ordered Hg0.2Zn0.8Te (space group #4), (1 0 -3)-oriented surface / r²SCAN+rVV10 / surface energy per unit area: 0.3 J/m2
Ba2CdTaO6 (space group #225) / DFT-r2SCAN / net magnetic moment μ: 0.0 μB/atom